- Sc₆AgTe₂ (space group #189), (10-10) surface plane, 6.7 Å thick film: DFT (r2SCAN) WF 3.3 eV
- VAu₁₅Cu₁₆ (space group #139): DFT (LDA) DOS near E_F (about ±0.4 eV) 0.362 states/eV per atom, spin polarisation of the electronic states near the Fermi level 13.18 %, highest spin moment of any atom 2.225 μB
- Sc₃Ga₂N₅, (001)-cut slab, t_film ≈ 8 Å, surface ∥ parent {110}_cubic, outermost N → Sb: DFT-PBEsol DOS near E_F (about ±0.2 eV) 0.584 states/eV per atom
- Y6Sb2As3Te (space group P-1): DFT-PBEsol DOS near E_F (about ±0.4 eV) 0.228 states/eV per atom
- VFePtPd (space group #119): DFT (r2SCAN) (remark: doubtful) cell volume per atom 14 Å³/atom
- Na₃LiNpO₅ (space group #8): HISS magnetic moment 0.1 μ_B/atom
- Cu₄MnHgGe₂Te₈ (space group #38): SevenNet-0 (machine-learned potential) cell volume per atom 29 Å³/atom
- ruthenium diselenide (RuSe₂) (space group #12), nanosheet, 3 layers thick: r2SCAN+D3(BJ) cleavage energy 0.5 J m-2
- Hg₃Zn₂Se₂Te₃ (space group #8): DFT-PBEsol (remark: without LO-TO splitting) highest optical phonon frequency at Γ 199 cm^-1
- RhPt2Al3 (space group P4/mmm), (110) surface, 8.2 Å film: optB88-vdW DOS near E_F (about ±0.2 eV) 0.360 states/eV per atom
- Ba₂TbSbO₆ (space group #225), (110) surface plane, 8.9 Å thick film: HSEsol calculated VBM–CBM gap 2.1 eV
- Co₄NiCu (space group #146), v_Cu⁰, 24-atom simulation cell: DFT (r2SCAN) DOS near E_F (about ±0.4 eV) 0.833 states/eV per atom, spin polarisation of the electronic states near the Fermi level -70.51 %, net spin magnetic moment per cell 32.57 μB, highest spin moment of any atom 1.992 μB
- ZrCo₂Zn (space group #123), v_Co⁰, 32-atom simulation cell: DFT (LDA) DOS near E_F (about ±0.4 eV) 0.480 states/eV per atom
- TaRuCoAl (space group #216): mBEEF DOS near E_F (about ±0.4 eV) 0.338 states/eV per atom, spin polarisation of the electronic states near the Fermi level 97.15 %, highest spin moment of any atom 1.199 μB
- Ti₂InN, (11-20)-cut slab, ~9 Å thick, indexed on the ordered crystal's axes: mTASK WF 3.0 eV
- Sn₂Ge₅ (space group #1), v_Sn⁰ (site 1 of 4), supercell of 28 atoms, under tin-rich conditions: DFT (r2SCAN) defect formation enthalpy ΔH_f 2.3 eV
- ScAgAs₂ (space group #129), (100) surface plane, 9.6 Å thick film: DFT (LDA) calculated VBM–CBM gap 0.0 eV
- Ca2Ir4ZnGe3 (space group C222), Sb substituting for Ge (5-fold site), 1 in 9: BEEF-vdW DOS near E_F (about ±0.4 eV) 0.396 states/eV per atom
- YSc4In2N7 (space group C2/m): rev-vdW-DF2 (remark: doubtful: it includes the strain energy of another functional's geometry) E_form -1.5 eV/atom
- Pt2Au (space group P-3m1): DFT-PBEsol DOS near E_F (about ±0.2 eV) 1.177 states/eV per atom, mean Fermi velocity ⟨v_F⟩ 4.183 10⁵ m/s
- SrPt2Cd4 (space group P42/mnm), Ni substituting for Pt, 1 in 8: DFT (r2SCAN) DOS near E_F (about ±0.4 eV) 0.366 states/eV per atom
- CaMgAu₂, (10-10)-cut slab, slab thickness of about 9 Å, indexed in the ordered cell, Au atoms nearest the surface replaced with Zn: DFT (r2SCAN) DOS near E_F (about ±0.2 eV) 0.521 states/eV per atom
- Hf₂RhAu₃ (space group #99), (110) surface plane, 9.8 Å thick film: DFT-PBEsol E_surf 1.5 J m-2
- silver copper sulfide (AgCuS) (space group #63), P_S, site fraction 1/8: DFT (r2SCAN) calculated HOMO-LUMO energy gap ΔE_HL 0.000 eV